Calculated properties

- AgCuAl4 in P3m1: EAM (force field) atomic volume 16.0 Å3/atom
- Ti3AgTe6 (11-20) in R-3, 13.1-Å-thick slab: DFT-HSE06 (remark: doubtful: it includes the strain energy of another functional's geometry) γ_surf 0.32 J/m²
- KGaPo2 (101) in I4/mcm, 8.2-Å-thick slab: DFT-r2SCAN electron affinity (EA) 3.36 eV
- Nb5Co (010) in Cmmm, 13.3-Å-thick slab: MACE-MPA-0 (machine-learned potential) γ_surf 2.31 J/m²
- Rb4IrO4 in I4/m, (100) surface, 16.3 Å film: DFT-HSE06 (remark: not the ground state) ⟨dNN⟩ 2.274 angstrom, separation of the film's two opposite outermost atomic planes 16.31 angstrom, shortest interatomic distance d_min 1.893 angstrom
- FeAlSi in I4mm: DFT (LDA) density of states N(E) averaged over approximately EF ± 0.4 eV 0.384 states/eV per atom, spin polarization near the Fermi level -8.86 %, highest spin magnetic moment among all atomic sites 1.041 Bohr magnetons
- InBiSe2 in R3m, neutral Bi self-interstitial (Bi(i)), 28-atom cell, μi = μi(pure element): LAK (remark: doubtful: it includes the strain energy of another functional's geometry) formation energy E_f 2.17 eV
- Ru2RhPt in P4mm, neutral Pt on the Rh site (Pt(Rh)), 32-atom cell, μi = μi(pure element): SG4 (remark: doubtful: it includes the strain energy of another functional's geometry) formation energy E_f -0.18 eV
- Al2O3 (010) in P2_1/c, 18.0-Å-thick slab: rSCAN valence band maximum below the vacuum level 7.68 eV
- BiAlTe3 (010) in P2_1/m, 4.1-Å-thick slab: DFT-PBEsol γ_surf 0.21 J/m²
- SnSi3CGe3 in Pm, substitutional Bi impurity at the Ge site (Bi(Ge)) (site 3 of 6), sublattice concentration 1/12: DFT-HSE06 ΔE_sub 1.51 eV
- CaRuGa2 (100) in Pnma, 11.0-Å-thick slab: DFT-r2SCAN γ_surf 1.35 J/m²